Computed values

Task: estimate the PBE+D3(BJ) result for CdZn2S2Se (P3m1) (+2.4% biaxial strain in the (0001) plane, other dimensions held).
Answer: theoretical band gap 0.92 eV

Q: What does DFT (PBE) give for TiTaB2 (R-3m, No. 166) (in the unit cell of TiTaC2)?
A: The ρ0λ within the basal plane is 8.550 10⁻¹⁶ Ω m² and the ρλ figure of merit for c-axis transport is 8.419 10⁻¹⁶ Ω m².

Task: estimate the WC result for CaCdPF (P4/nmm, No. 129).
Answer: mean atomic volume 17.8 Å³/atom

Q: What does r2SCAN meta-GGA give for Au4PbSnP4 (Amm2, No. 38) (under 4 GPa)?
A: The density of states at the Fermi energy is 0.316 states/eV per atom.